DFT results

| crystal | case | functional | net atomic charge of zirconium in the Hirshfeld scheme [e] | q_Hirshfeld(Cp) [e] | min. signed Hirshfeld charge on one F atom [e] | maximum Hirshfeld partial charge among the F atoms [e] | Hirshfeld spin population ρ_spin(Zr) | Hirshfeld spin population of the cyclopentadienyl (Cp) group |
|---|---|---|---|---|---|---|---|---|
| gaseous ZrCpF3⁻ | doublet, anion of: (cyclopentadienyl)trifluorozirconium | ωB97X-D3(BJ) | 0.47 | -0.37 | -0.38 | -0.36 | 0.74 | 0.17 |